DFT results

We ran RPBE//r2SCAN+rVV10 on the reaction O-BEt2* + NH3 → O-BEt(NH2)* + C2H6 (co-reactant's ligand exchange; following O-H* + BEt3 → O-BEt2* + C2H6; the grafted B is bonded to one O of the surface) on (101) face of α-cristobalite (SiO₂) bearing 4.9 single silanols (≡Si–OH) per square nanometre (periodic cell with a 1.63 nm² cross section) (remark: not checked against measurements) and found that its energy of adsorption of the unreacted species (exothermic taken as negative) is -0.37 eV, its energy of the separated products relative to the separated reactants is -1.30 eV, its final-state energy with the by-product desorbed, referenced to the isolated reactants (best site found) is -1.35 eV, its ΔE (separated reactants → adsorbed products, before desorption) is -1.05 eV and its energy required to desorb the gaseous product is -0.25 eV.